Calculated properties

crystal & symmetry & case & functional & remark & result & measured \\
\hline
Al(CH3)2Cl adsorbed on Rh(211) & - & - & rev-vdW-DF2 & this method missed its lab check on binding energies; some starts fell apart, so it may be short-lived & adsorption Gibbs free energy ΔG$_{ads}$(T, p) at T = 200 °C and p = 10 Pa, harmonic approximation -1.18 eV; adsorption Gibbs free energy ΔG$_{ads}$(T, p) at T = 300 °C and p = 10 Pa, harmonic approximation -0.92 eV; adsorption Gibbs free energy ΔG$_{ads}$(T, p) at T = 400 °C and p = 10 Pa, harmonic approximation -0.66 eV & - \\
cobalt disilicide & Fm$\bar{3}$m & off-center O_Co & RPBE + defect scattering theory & not checked against measurements & residual resistivity increase per at.% of defects, dilute limit 22.3 μΩ cm per at.% & - \\
gas-phase dissociative ionization e⁻ + IrCp(C2H4)2 → Ir(C2H4)2 + Cp⁺ + 2 e⁻ & - & - & PBE0-D3(BJ)//ωB97X-D3(BJ) & not checked against measurements & thermodynamic threshold energy at 0 K 11.99 eV & - \\
amorphous InGaZnO4 of low density (5.53 g/cm³) & - & Ga atom (neighbours O at 1.82, 1.83, 1.83 and 1.86 Å; nearest metal Zn at 3.08 Å), defect-free, quenched sample 3 & HSE06 ΔSCF on r²SCAN geometries & not checked against measurements; a learned potential made the glass & Ga 2p core-level binding energy shift relative to the Ga average in the defect-free film -0.29 eV & - \\
intermediate in the aqueous oxidation of the Si-H bond of Si(GeH3)F2-H (a cluster model of SiGe) by peracetic acid & - & 3 further explicit waters, etchant at 1 mol/L, multistep oxidation; at this point: adduct & ωB97M-V/SMD//B3LYP-D4 & - & Si(central)–H(leaving) Wiberg index 0.84; IAO partial charge of the central Si 1.34 e; leaving-hydrogen IAO charge -0.21 e; Wiberg bond index (WBI) for the new Si-O bond 0.44 & - \\
single N adsorbate per surface cell on the (010) surface of MnP-type NiSi & - & in-plane cell area 114 Å² & PBEsol + Boltzmann transport & the same calculation in r2SCAN missed its lab check on pure metals & diffusivity of surface scattering, 1 - p (0 if perfectly specular) 0.731; resistivity size-effect coefficient per surface, Δρ × t, thick-film limit, average over current directions 15.89 μΩ cm nm; (ρ − ρ$_{bulk}$)·d per surface of a thick film, current parallel to [100] 12.76 μΩ cm nm; (ρ − ρ$_{bulk}$)·d per surface of a thick film, current parallel to [001] 19.03 μΩ cm nm; non-specular (diffuse) scattering cross section per defect 38.4 Å²; defect-induced increase in the resistivity-thickness product, scaled to a defect density of 1 nm⁻² 8.36 μΩ cm nm & - \\
the gas-phase reaction Re(CF3)(CO)5 → Re(CF3)(CO)4 + CO & - & - & r²SCAN-D4//PBE0-D3(BJ) & not checked against measurements & bond dissociation enthalpy at 298 K 176.2 kJ mol⁻¹ & - \\
conversion of adsorbed Al(CH$_3$)$_3$Cl and adsorbed Rh(CO)$_2$ into adsorbed Al(CH$_3$)$_2$Cl and adsorbed Rh(CH$_3$)(CO)$_2$ on Al/Rh-terminated RhAl(110) & - & - & rev-vdW-DF2 & this method puts whole depositions too far uphill; a pose with a barely broken bond is lower & ΔE of reaction with adsorbates at infinite separation -0.34 eV & - \\
gaseous CdF2⁻ & - & doublet, anion of: cadmium difluoride & ωB97X-D3(BJ) & - & Hirshfeld charge of the cadmium atom 0.09 e; Hirshfeld charge per F atom -0.55 e; Hirshfeld ρ$_s$(Cd) 0.85; Hirshfeld spin population on each F atom 0.08 & - \\
amorphous InGaZnO_x (In/Ga/Zn molar ratio 1/1/4) & - & O atom (neighbours Zn at 1.93 Å (which has 4 O), Zn at 1.94 Å (4 O), Zn at 1.94 Å (4 O), In at 2.16 Å (6 O)), no defects, quench #2, broadening = 1 eV, energy calibrated to expt. ZnO peak & LAK with a full core hole on r²SCAN geometries & not checked against measurements; a learned potential made the glass & maximum cross-section σ$_{max}$ of the 1st of 4 O K-edge absorption peaks 0.84 Mb; O K-edge XAS intensity at the top of peak 2 of 4 (as a cross section) 0.80 Mb; photoabsorption cross-section σ at the 3rd of 4 O K-edge peaks 0.80 Mb; cross section at the 4th of 4 maxima in the O K-edge XANES 0.56 Mb & - \\
HgCsBr$_3$ & Pm$\bar{3}$m & - & r²SCAN & without dispersion, so weakly bound layers or chains may lie too far apart & a 5.601 Å & a = 5.78 Å (E2_1 (perovskite type), listed as cubic, diffraction) \\
elementary step SiHCl$_3$* + * → SiCl$_3$* + H* on Ru(0001) & - & - & rev-vdW-DF2 & this method missed its lab check; it probably has a faster way to split; the saddle is mainly another motion than the bond's breaking & activation energy from the adsorbed reactant 0.12 eV; transition-state energy relative to the gas-phase reactant -0.45 eV & - \\